Calculated properties

Q: What does r²SCAN+rVV10 shifted to the HSE06 gap give for KNa2AgBr4 [Cmcm]?
A: The zero-frequency electronic refractive index is 1.75, the electronic part of the relative permittivity (ε<sub>el</sub>) is 3.06, the refractive index at a wavelength of 589 nm is 1.78, the birefringence Δn at long wavelengths is 0.014, the double refraction for 589 nm light is 0.014 and the Abbe's number is 30.

Q: What does r²SCAN+rVV10 give for Rb<sub>2</sub>KH<sub>3</sub> [Immm]?
A: The VB1–VB2 splitting is 0.08 eV.